{"compound": "gallium nitride", "system": "pair made of indium substituting for gallium and cadmium substituting for gallium, charge 0, spin 1/2, about Cs symmetry, nucleus: Ga with 4 N at 1.94 to 1.95 Å, 4.36 Å from the atom with the most spin, mean of 2 alike", "method": "PBEsol on HSE06 geometries", "remark": "the isotropic part lacks core polarization", "⁶⁹Ga isotropic hyperfine coupling [MHz]": -8.50, "axial hyperfine coupling constant b of ⁶⁹Ga (with A∥ = a + 2b) [MHz]": 0.52}
{"compound": "monoclinic gallium(III) oxide", "system": "osmium substituting for gallium, charge +1, spin 1, on the Ga site with 6 O at a mean 2.00 Å, about Cs symmetry, nucleus: Ga with 6 O at 1.91 to 2.16 Å, 3.14 Å from the atom with the most spin, mean of 2 alike", "method": "DD-PBE0 on HSE06 geometries", "remark": "the isotropic part lacks core polarization", "⁶⁹Ga isotropic hyperfine coupling [MHz]": 40.1, "axial hyperfine coupling constant b of ⁶⁹Ga (with A∥ = a + 2b) [MHz]": 1.46}